Calculations on a capacitor at V = 0 (film: wurtzite Al0.67Sc0.33N (0001), both electrodes: TiN (111) with Ti termination) (8 cation planes thick, ordered alloy with zigzag chains of the rarer cation, rock-salt TiN strained to fit the film, single domain, with Mg in place of all the outermost cations at its top interface, polarized away from the top interface) with TASK on r2SCAN+rVV10 geometries (remark: the same calculation in HSE06 missed its lab check; the electrode is strained by up to 5.6%) yield a φ_Bn at the interface where P points from the electrode into the film of 2.01 eV, an electron Schottky barrier height with polarization pointing toward the interface of 2.11 eV, an E_F − E_V at the interface that the polarisation points away from of 1.96 eV and a p-type SBH (polarization into the interface) of 1.86 eV.
With r2SCAN+rVV10, we obtain for a (001)-oriented polar orthorhombic Hf0.5Zr0.5O2 film (space group Pca2_1) between two short-circuited RuAl(110) electrodes (8 cation planes thick, ordered alloy, CsCl-type RuAl strained to fit the film, abrupt single-domain model, polarization counted from cubic fluorite, with 1/2 O removed and 1/2 N added for each outermost cation at its top interface, polarized away from the top interface) (remark: the same calculation in HSE06 missed its lab check) a φ_Bn at the interface where P points from the electrode into the film of 1.64 eV, an electron Schottky barrier height with polarization pointing toward the interface of 1.65 eV, an E_F − E_V at the interface that the polarisation points away from of 2.97 eV and a p-type SBH (polarization into the interface) of 2.96 eV.
With PBEsol with a finer k-mesh on r2SCAN+rVV10 geometries, we obtain for the short-circuited Pt/BaTiO3/Pt heterostructure (tetragonal P4mm film, all layers (001)-oriented) (BaO-terminated, 17 cation planes thick, fcc Pt electrodes lattice-matched to the film, sharp monodomain model, top interface's terminal cations fully replaced by Pb, P pointing down, away from the top interface) (remark: the same calculation in HSE06 missed its lab check) a φ_Bn at the interface where P points from the electrode into the film of 0.71 eV, an electron Schottky barrier height with polarization pointing toward the interface of 0.97 eV, an E_F − E_V at the interface that the polarisation points away from of 1.12 eV and a p-type SBH (polarization into the interface) of 0.86 eV.
Calculations on a shorted capacitor of wurtzite Al0.75Y0.25N (0001) between Mo(110) electrodes (8 cation planes thick, ordered alloy with zigzag chains of the rarer cation, bcc Mo strained to fit the film, single domain) with LDA on r2SCAN+rVV10 geometries (remark: the same calculation in HSE06 missed its lab check; the electrode is strained by up to 5.1%; an interface reacted) yield a φ_Bn at the interface where P points from the electrode into the film of 0.62 eV, an electron Schottky barrier height with polarization pointing toward the interface of 1.29 eV, an E_F − E_V at the interface that the polarisation points away from of 2.17 eV and a p-type SBH (polarization into the interface) of 1.50 eV.
Calculations on the W/o-HfO2/W stack in short circuit ((001)-oriented Pca2_1 film, (110)-oriented metal) (10-cation-layer film, bcc-W strained to the film lattice, abrupt monodomain model, polarization referenced to the cubic fluorite phase) with LDA on r2SCAN+rVV10 geometries (remark: the same calculation in HSE06 missed its lab check) yield a φ_Bn at the interface where P points from the electrode into the film of 1.52 eV, an electron Schottky barrier height with polarization pointing toward the interface of 1.96 eV, an E_F − E_V at the interface that the polarisation points away from of 2.79 eV and a p-type SBH (polarization into the interface) of 2.35 eV.
With r2SCAN+rVV10, we obtain for the Ru/o-HfO2/Ru stack in short circuit ((111)-oriented Pca2_1 film, (0001)-oriented metal) (6 cation planes thick, hcp Ru strained to fit the film, abrupt single-domain model, polarization counted from cubic fluorite, with 1/2 F added for each outermost cation at its top interface, polarized away from the top interface) (remark: the same calculation in HSE06 missed its lab check) a φ_Bn at the interface where P points from the electrode into the film of 2.59 eV, an electron Schottky barrier height with polarization pointing toward the interface of 2.36 eV, an E_F − E_V at the interface that the polarisation points away from of 2.35 eV and a p-type SBH (polarization into the interface) of 2.57 eV.
With spin-polarized r2SCAN+rVV10 on geometries relaxed without spin, we obtain for a ferroelectric Pca2_1 ZrO2(001) film sandwiched between Ti-terminated TiN(111) electrodes under short-circuit conditions (8 cation planes thick, rock-salt TiN strained to fit the film, abrupt single-domain model, polarization counted from cubic fluorite, with 1 O removed for each outermost cation at its top interface, polarized away from the top interface) (remark: the same calculation in HSE06 missed its lab check; a band edge is near the Fermi level in r2SCAN+rVV10, so carriers may spill into the film; electrons in the film probably pin an interface's barrier) a φ_Bn at the interface where P points from the electrode into the film of 1.09 eV, an electron Schottky barrier height with polarization pointing toward the interface of 0.27 eV, an E_F − E_V at the interface that the polarisation points away from of 3.35 eV and a p-type SBH (polarization into the interface) of 4.16 eV.
With PBEsol on r2SCAN+rVV10 geometries, we obtain for a capacitor at V = 0 (film: wurtzite Ga0.67Sc0.33N (0001), both electrodes: TiC (111) with Ti termination) (monodomain film with 8 cation planes, chemically ordered with the minority cation in zigzag chains, lattice mismatch taken up by straining the rocksalt TiC) (remark: the same calculation in HSE06 missed its lab check; the electrode is strained by up to 6.3%; an interface reacted; rough, as the potential in the film isn't linear) a φ_Bn at the interface where P points from the electrode into the film of 0.97 eV, an electron Schottky barrier height with polarization pointing toward the interface of 0.53 eV, an E_F − E_V at the interface that the polarisation points away from of 2.03 eV and a p-type SBH (polarization into the interface) of 2.48 eV.